First-principles data

compound; symmetry; method; result
Ti4VIr3; #47; DFT-r2SCAN; "dip position in the reflection spectrum 420 nm; reflectivity at the dip wavelength 49 %"
NiZr2Se4; #8; DFT-r2SCAN; "dip position in the reflection spectrum 480 nm; reflectivity at the dip wavelength 34 %"
BaNi3; #194; DFT-r2SCAN; volume 19 Å3/atom
Co2Zr3B2N3; #139; DFT-r2SCAN; ⟨ε2^inter⟩ (800–2500 nm) 14
Sc2VNi9; P4/mmm; DFT-r2SCAN; enthalpy of formation -0.3 eV atom⁻¹
Rb3Bi2Cl6F3; P-3m1; r²SCAN+rVV10; volume 27 Å3/atom
Co2AuSn4; R-3m; DFT-r2SCAN; "plasma energy 4.95 eV; Fermi velocity vF (rms) 6.22 ×10⁵ m/s; electrical resistivity times electron MFP 12.6 ×10⁻¹⁶ Ω m²; lowest plasma frequency ωp 3.14 eV; max. plasma freq. 5.65 eV; ρ0λ along the best axis 9.72 ×10⁻¹⁶ Ω m²"
BaAcGaS4; #11; r²SCAN+rVV10; "electron effective mass at 12° from the c axis 0.52 m₀; electron effective mass along the b axis 0.67 m₀; electron effective mass at 12° from the normal to the bc plane 0.88 m₀"
Hg2Mo2O7; P2/c; DFT-r2SCAN; "average Bader volume of Hg 25.1 Å^3; average Bader volume of Mo 9.1 Å^3; average Bader volume of O 14.1 Å^3"
Sr2Pt2Bi3; #12; r²SCAN+rVV10; "CIELAB lightness 79; CIELAB a* 0.00; CIELAB b* 8; metric chroma C*ab 8"
LaNiPO; P4/nmm; DFT-r2SCAN; "modulus of rigidity 49.7 GPa; elastic modulus 129 GPa; Poisson ratio (ν) 0.29; density 6.13 g/cc; bulk modulus under hydrostatic loading 101 GPa; universal anisotropy factor AU 0.46"
La3Sc; #12; DFT-r2SCAN; "average Bader volume of La 35.6 Å^3; average Bader volume of Sc 27.9 Å^3"